Q: What does r2SCAN give for a Ga atom (bonded to 5 O; 3.00 Å from the defect) at an O vacancy holding two H (charge 0; as two H on metals; the missing O was bonded to 3 In and 1 Zn; nearest metals Zn at 1.9 Å, In at 2.2 Å, In at 2.2 Å, In at 2.3 Å and Ga at 3.1 Å) in amorphous InGaZnO4 (cooled at 3 K/ps) (remark: not checked against measurements; a learned potential made the glass; with the core hole its sign may differ)?
A: The initial-state Ga 1s binding-energy shift (relative to its element's mean in the defect-free film) is 0.14 eV and the initial-state Ga 1s binding-energy shift (relative to the same atom without the defect) is 0.16 eV.